| formula | case | theory | remark | result |
|---|---|---|---|---|
| aqueous cleavage of the Si-O bond of Si(C2H5)(OH)2-OSiH3 (a cluster model of a low-k film or a silane's monolayer) by HF2⁻ | 3 additional explicit water molecules, 1 M etchant, associative mechanism | ωB97M-V/SMD//B3LYP-D4 | this method missed its lab check | relative Gibbs energy of the pre-reactive complex (25 °C, separated reactants as zero) 15.5 kJ mol⁻¹; first transition-state free energy referenced to the reactants at infinite separation (silicon–fluorine bond formation, 25 °C) 61.1 kJ mol⁻¹; G(adduct intermediate) − G(separated reactants) at 25 °C 49.1 kJ mol⁻¹; G(TS2) − G(separated reactants) for Si–O bond breaking with H transfer at 25 °C 60.7 kJ mol⁻¹; G$_{rel}$ of the product complex (25 °C, reference: infinitely separated reactants) 17.8 kJ mol⁻¹ |
| H$_3$O⁺-assisted cleavage of the Ta–O bond by HF in water for the TaO(OH)$_2$-OTaO(OH)$_2$ cluster model of Ta$_2$O$_5$ | reactants plus 3 explicit H2O, preformed etchant complex conc. 1 M, incoming group attaches to the metal first | r2SCAN-D4/SMD//B3LYP-D4 | this method missed its lab check; includes the metal's uptake of water; the metal may hold too few waters; forms with a further bridge, which can be much lower, were left out | relative Gibbs energy of the pre-reactive complex (25 °C, separated reactants as zero) -88.3 kJ mol⁻¹; first transition-state free energy referenced to the reactants at infinite separation (tantalum–fluorine bond formation, 25 °C) -73.5 kJ mol⁻¹; free energy of intermediate 1 (bond not yet cleaved, new ligand other than water bound to the metal) at 25 °C with respect to the separated reactants -149.5 kJ mol⁻¹; Gibbs free energy of TS2 (2 H transfers) relative to the separated reactants at 25 °C -108.3 kJ mol⁻¹; ΔG of the second intermediate vs. separated reactants (bond intact, new ligand other than H2O on the metal, 25 °C) -117.5 kJ mol⁻¹; Gibbs free energy change from the isolated reactants to transition state 3 (tantalum–oxygen bond scission) at 25 °C -82.6 kJ mol⁻¹ |
| aqueous cleavage of the Si-O bond of Si(OH)2-O in the ring Si(OH)2O(Si(OH)2O)3 (a cluster model of SiO2) by HF2⁻ | 3 additional explicit water molecules, 1 M etchant, associative mechanism | PBE0-D3(BJ)/SMD//B3LYP-D4 | this method missed its lab check | relative Gibbs energy of the pre-reactive complex (25 °C, separated reactants as zero) -28.9 kJ mol⁻¹; Gibbs energy of activation for TS1 measured from the separated reactants (Si-F formation and H transfer, 25 °C) 25.9 kJ mol⁻¹; relative Gibbs energy of intermediate 1 (adduct, 25 °C, separated reactants = 0) 0.0 kJ mol⁻¹; Gibbs energy ΔG of transition state 2 (transfer of hydrogen) relative to the infinitely separated reactants at 25 °C 14.4 kJ mol⁻¹; second-intermediate free energy referenced to the free reactants (adduct, 25 °C) 10.1 kJ mol⁻¹; Gibbs free energy of the third intermediate (adduct) relative to the separated reactants at 25 °C 15.1 kJ mol⁻¹ |
| the aqueous cleavage of the Ge-O bond of Ge(OH)3-OGe(OH)3 (a cluster model of GeO2) by HF2⁻ with NH4⁺ | 3 further explicit waters, etchant at 1 mol/L, its parts already together, associative path | r2SCAN-D4/SMD//B3LYP-D4 | this method missed its lab check | relative Gibbs energy of the pre-reactive complex (25 °C, separated reactants as zero) -3.1 kJ mol⁻¹; first transition-state free energy referenced to the reactants at infinite separation (germanium–fluorine bond formation, 25 °C) 14.9 kJ mol⁻¹; relative Gibbs energy of intermediate 1 (adduct, 25 °C, separated reactants = 0) -7.6 kJ mol⁻¹; second-intermediate free energy referenced to the free reactants (adduct, 25 °C) -5.0 kJ mol⁻¹; Gibbs free energy change from the isolated reactants to transition state 3 (germanium–oxygen bond scission) at 25 °C 6.7 kJ mol⁻¹; G$_{rel}$ of the product complex (25 °C, reference: infinitely separated reactants) 3.9 kJ mol⁻¹ |
| aqueous oxidation of the Si-Si bond of SiH(GeH3)(SiH3)-SiH3 (a cluster model of SiGe) by HO2⁻ | 3 additional explicit water molecules, 1 M etchant, stepwise oxidation | PBE0-D3(BJ)/SMD//B3LYP-D4 | this method missed its lab check | relative Gibbs energy of the pre-reactive complex (25 °C, separated reactants as zero) 32.4 kJ mol⁻¹; G(intermediate) − G(separated reactants) with the bond still intact at 25 °C 19.8 kJ mol⁻¹; TS2 free energy at 25 °C referenced to infinitely separated reactants (Si-O bond making, Si-Si and O-O bond breaking) 43.5 kJ mol⁻¹; G$_{rel}$ of the product complex (25 °C, reference: infinitely separated reactants) -460.0 kJ mol⁻¹ |
| silicon nitride wet-etch step in which aqueous H$_3$O⁺ breaks the Si-N bond of the model cluster Si(NH$_2$)F$_2$-NHSiH$_3$ by acid hydrolysis | 3 additional explicit water molecules, 1 M etchant, associative mechanism | LC-ωPBE-D3(BJ)/SMD//B3LYP-D4 | this method missed its lab check | relative Gibbs energy of the pre-reactive complex (25 °C, separated reactants as zero) 31.8 kJ mol⁻¹; first transition-state free energy referenced to the reactants at infinite separation (silicon–oxygen bond formation, 25 °C) 40.7 kJ mol⁻¹; relative Gibbs energy of intermediate 1 (adduct, 25 °C, separated reactants = 0) -11.4 kJ mol⁻¹; second-intermediate free energy referenced to the free reactants (adduct, 25 °C) -13.4 kJ mol⁻¹; Gibbs energy ΔG of transition state 3 (involving 2 hydrogen transfers) at 25 °C referenced to the reactants at infinite separation -6.5 kJ mol⁻¹; Gibbs free energy of the third intermediate (adduct) relative to the separated reactants at 25 °C -36.0 kJ mol⁻¹ |
| wet-chemical oxidation by aqueous HO$_2$⁻ of the Si-Si bond of SiH(OH)-Si on a Si(100)-like edge of a 10-atom Si cage cluster passivated with H | 3 additional explicit water molecules, 1 M etchant, stepwise oxidation | PBE0-D3(BJ)/SMD//B3LYP-D4 | this method missed its lab check | relative Gibbs energy of the pre-reactive complex (25 °C, separated reactants as zero) -20.5 kJ mol⁻¹; first transition-state free energy referenced to the reactants at infinite separation (silicon–oxygen bond formation, 25 °C) 24.4 kJ mol⁻¹; G(adduct intermediate) − G(separated reactants) at 25 °C 5.4 kJ mol⁻¹; Gibbs free energy of TS2 (Si–O formation, Si–Si and O–O cleavage, H transfer) relative to the separated reactants at 25 °C 4.7 kJ mol⁻¹; G$_{rel}$ of the product complex (25 °C, reference: infinitely separated reactants) -490.1 kJ mol⁻¹ |
| aqueous cleavage of the Hf-N bond of Hf(NH2)3-NHHf(NH2)3 (a cluster model of a nitrogen-rich nitride of Hf) by H2O2 (keeping its O-O bond) | pathway with the entering group first bound to the metal, at 1 M etchant with 3 more explicit waters | ωB97M-V/SMD//B3LYP-D4 | this method missed its lab check; includes the metal's uptake of water; the metal may hold too few waters; forms with a further bridge, which can be much lower, were left out | relative Gibbs energy of the pre-reactive complex (25 °C, separated reactants as zero) -327.6 kJ mol⁻¹; first transition-state free energy referenced to the reactants at infinite separation (hafnium–oxygen bond formation, 25 °C) -317.7 kJ mol⁻¹; free energy of intermediate 1 (bond not yet cleaved, new ligand other than water bound to the metal) at 25 °C with respect to the separated reactants -405.8 kJ mol⁻¹; ΔG$_{TS2}$ relative to the free reactants (Hf-O bond forming, T = 25 °C) -377.8 kJ mol⁻¹; ΔG of the second intermediate vs. separated reactants (bond intact, new ligand other than H2O on the metal, 25 °C) -483.7 kJ mol⁻¹; G$_{rel}$ of the product complex (25 °C, reference: infinitely separated reactants) -435.7 kJ mol⁻¹ |
| cleavage of the Si–N bond of the silicon nitride cluster model Si(OH)$_3$-NHSiH$_3$ by HCl in aqueous solution | reactants plus 3 explicit H2O, preformed etchant complex conc. 1 M, associative mechanism | DLPNO-CCSD(T)/CBS//B3LYP-D4 plus ωB97M-V/SMD solvation | this method missed its lab check | relative Gibbs energy of the pre-reactive complex (25 °C, separated reactants as zero) -6.3 kJ mol⁻¹; first transition-state free energy referenced to the reactants at infinite separation (silicon–chlorine bond formation, 25 °C) 28.3 kJ mol⁻¹; G(adduct intermediate) − G(separated reactants) at 25 °C 19.1 kJ mol⁻¹; ΔG(isolated reactants → transition state 2) for cleavage of the Si–N bond at 25 °C 39.9 kJ mol⁻¹; G$_{rel}$ of the product complex (25 °C, reference: infinitely separated reactants) 2.7 kJ mol⁻¹ |
| cleavage of the Si–N bond of the silicon nitride cluster model Si(NHSiH$_3$)(NH$_2$)$_2$-NH$_2$ by H$_3$PO$_4$ in aqueous solution | 3 additional explicit water molecules, 1 M etchant, associative mechanism | PBE0-D3(BJ)/SMD//B3LYP-D4 | this method missed its lab check | relative Gibbs energy of the pre-reactive complex (25 °C, separated reactants as zero) -24.3 kJ mol⁻¹; first transition-state free energy referenced to the reactants at infinite separation (silicon–oxygen bond formation, 25 °C) 0.1 kJ mol⁻¹; relative Gibbs energy of intermediate 1 (adduct, 25 °C, separated reactants = 0) -23.4 kJ mol⁻¹; second-intermediate free energy referenced to the free reactants (adduct, 25 °C) -72.4 kJ mol⁻¹; Gibbs free energy of TS3 (H transfer) relative to the separated reactants at 25 °C -59.7 kJ mol⁻¹; Gibbs free energy of the third intermediate (adduct) relative to the separated reactants at 25 °C -62.3 kJ mol⁻¹ |
| the aqueous cleavage of the Y-O bond of YCl2(H2O)-OY(OH)2(H2O) (a cluster model of Y2O3) by acid hydrolysis with H3O⁺ | 3 further explicit waters, etchant at 1 mol/L, hydrolysis | r2SCAN-D4/SMD//B3LYP-D4 | this method missed its lab check; includes the metal's uptake of water; the metal may hold too few waters; forms with a further bridge, which can be much lower, were left out | relative Gibbs energy of the pre-reactive complex (25 °C, separated reactants as zero) -150.3 kJ mol⁻¹; relative Gibbs free energy of the Y–O cleavage TS at 25 °C (separated reactants = 0) -100.0 kJ mol⁻¹; G$_{rel}$ of the product complex (25 °C, reference: infinitely separated reactants) -101.2 kJ mol⁻¹ |
| the aqueous cleavage of the Si-C bond of SiF3-CH3 (a cluster model of a low-k organosilicate) by HF2⁻ | 1 further explicit water, etchant at 1 mol/L, associative path | ωB97M-V/C-PCM//B3LYP-D4 | this method missed its lab check; with so few waters the separated reactants lie too high, so the etchant seems too reactive | relative Gibbs energy of the pre-reactive complex (25 °C, separated reactants as zero) 31.1 kJ mol⁻¹; Gibbs energy of activation for TS1 measured from the separated reactants (Si-F formation and H transfer, 25 °C) 35.4 kJ mol⁻¹; G(adduct intermediate) − G(separated reactants) at 25 °C 2.2 kJ mol⁻¹; Gibbs energy of the second transition state relative to the separated reactants (Si-F forms, Si-C breaks and 2 H transfers, 25 °C) 129.0 kJ/mol; G$_{rel}$ of the product complex (25 °C, reference: infinitely separated reactants) -116.7 kJ mol⁻¹ |